With PBEsol, we obtain for Ti₂Nb₃CN₄ (P-6m2) an E_form of -1.16 eV per atom.

With PET-OMat-S (machine-learned potential), we obtain for TiNbMo₂ (Pm) an E_form of -0.07 eV per atom.

Calculations on Hf₂RhPt₃ (P4mm) (on the lattice of Hf2RhAu3) with LDA yield a DOS near EF (about ±0.2 eV) of 1.013 states/eV per atom.

Calculations on TeP2O6F2 (P-3) with HSE06+D3 (remark: without LO-TO splitting) yield a highest Γ-point phonon frequency of 1090 cm-1.